- Cl on O's site in amorphous InGaZnO4 of low density (5.53 g/cm³): DD-PBE0 (remark: a learned potential made the glass; not checked against measurements; the sites that gave a value needn't be typical) RMS deviation of the O vacancy filling reaction energy from its site average (source ½Cl2, q = 0 unfilled and +1 filled, electron chemical potential at the CBM) 0.49 eV, RMS deviation of the O vacancy filling reaction energy from its site average (source ½Cl2, q = +2 unfilled and +1 filled, electron chemical potential at the CBM) 0.66 eV
- methylated amorphous SiO2 with 2.8 Si-CH3/nm² and 1.4 OH/nm² (model of SiOCH), reaction O-H* + RuCpEt(CO)2 → O-RuEt(CO)2* + CpH (RuCpEt(CO)2 = dicarbonyl(cyclopentadienyl)(ethyl)ruthenium), slab cell with a surface area of 1.45 nm²: ωB97M-V//r2SCAN+rVV10 (remark: r2SCAN+rVV10 missed its lab check on barriers; one patch of a glass that a learned potential made; the slab may have a lower form) activation barrier relative to the adsorbed state 1.60 eV, apparent activation energy relative to the separated reactants 0.83 eV
- aminated m-HfO2(001) slab carrying bridge-bonded NH2 (3.8 nm⁻²) and bridge-bonded OH (3.8 nm⁻²), reaction NH2* + aniline → NHPh* + NH3, 1.06 nm² supercell, gas pressure 10 Pa: transition-state theory on ωB97M-V//r2SCAN+rVV10 (remark: r2SCAN+rVV10 missed its lab check on sticking probabilities; the slab has a lower form) log10(net TOF / s⁻¹) at 150 °C, without competing reactions 0.0, log10(net TOF / s⁻¹) at 250 °C, without competing reactions -0.1, log10(net TOF / s⁻¹) at 350 °C, without competing reactions -0.2, log10(net TOF / s⁻¹) at 450 °C, without competing reactions -0.2